Calculated properties

| formula | case | theory | remark | result |
|---|---|---|---|---|
| non-crystalline In–Ga–Zn oxide with [In]:[Ga]:[Zn] = 2:1:3 | O atom (bonded to 1 In, 1 Ga and 2 Zn at 1.86 to 2.32 Å), no defects, quench #2 | HSE06 on r2SCAN geometries | such values missed their lab check; a learned potential made the glass; the sign means little, as η is near 1 | ¹⁷O QCC (C_Q) -2.29 MHz |
| amorphous Ga-Zn-O with Ga:Zn = 1:1 | O atom (bonded to 1 Ga and 2 Zn; 3.37 Å from the defect) at an O vacancy (charge 0; the missing O was bonded to 2 Ga and 2 Zn; nearest metals Ga at 1.4 Å, Ga at 1.6 Å, Zn at 2.3 Å, Zn at 2.8 Å and Zn at 2.9 Å) | r²SCAN | such values missed their lab check; a learned potential made the glass | ¹⁷O QCC (C_Q) 3.97 MHz; quadrupole asymmetry parameter η 0.25 |
| non-crystalline In–Ga–Zn oxide with [In]:[Ga]:[Zn] = 3:1:2 | O atom (bonded to 2 In and 1 Zn at 1.87 to 2.06 Å), no defects, quench #2 | LAK on r2SCAN geometries | such values missed their lab check; a learned potential made the glass | ¹⁷O QCC (C_Q) 3.01 MHz |
| non-crystalline In–Ga–Zn oxide with [In]:[Ga]:[Zn] = 3:1:1 | O atom (bonded to 2 In and 2 Ga at 1.99 to 2.38 Å), no defects, quench #2 | r2SCAN with semicore states | such values missed their lab check; a learned potential made the glass | ¹⁷O QCC (C_Q) 2.92 MHz |
| low-density amorphous InGaZnO4 (5.53 g/cm³) | O atom (bonded to 2 Ga and 1 Zn; 2.95 Å from the defect) at an O vacancy (charge +2; the missing O was bonded to 3 In and 1 Ga; nearest metals Ga at 2.1 Å, In at 2.4 Å, In at 2.4 Å, In at 2.6 Å and In at 3.1 Å) | r²SCAN | such values missed their lab check; a learned potential made the glass | ¹⁷O QCC (C_Q) 4.77 MHz; quadrupole asymmetry parameter η 0.39 |
| non-crystalline In–Ga–Zn oxide with [In]:[Ga]:[Zn] = 2:1:2 | O atom (bonded to 1 In and 2 Zn; 3.01 Å from the defect) at an O vacancy holding one H (charge +1; as H on metal; the missing O was bonded to 2 In and 2 Zn; nearest metals In at 2.1 Å, In at 2.3 Å, Zn at 2.5 Å, Zn at 3.1 Å and In at 3.7 Å) | HSE06 on r2SCAN geometries | such values missed their lab check; a learned potential made the glass | ¹⁷O QCC (C_Q) 4.85 MHz |
| amorphous In-Ga-Zn oxide (In:Ga:Zn = 2:1:1) | O atom (bonded to 3 In and 1 Zn; 3.50 Å from the defect) at an O vacancy (charge 0; the missing O was bonded to 2 In, 1 Ga and 1 Zn; nearest metals Zn at 1.4 Å, In at 2.3 Å, In at 2.4 Å, Ga at 2.4 Å and Zn at 3.5 Å) | HSE06 on r2SCAN geometries | such values missed their lab check; a learned potential made the glass; it may ionize in a larger cell | ¹⁷O QCC (C_Q) 2.42 MHz |
| non-crystalline In–Ga–Zn oxide with [In]:[Ga]:[Zn] = 1:1:2 | O atom (neighbours Zn at 1.92 Å (which has 4 O), Zn at 2.01 Å (3 O), Zn at 2.07 Å (4 O), Zn at 2.14 Å (4 O); 2.5 Å from the defect) at an O vacancy holding one H (charge +1; as H on metal; the missing O was bonded to 1 In and 3 Zn; nearest metals Zn at 1.8 Å, In at 2.1 Å, Zn at 2.3 Å, Zn at 2.5 Å and Zn at 3.6 Å) | LAK on r2SCAN geometries | such values missed their lab check; a learned potential made the glass; the sign means little, as η is near 1 | ¹⁷O QCC (C_Q) 1.68 MHz; quadrupole asymmetry parameter η 0.95 |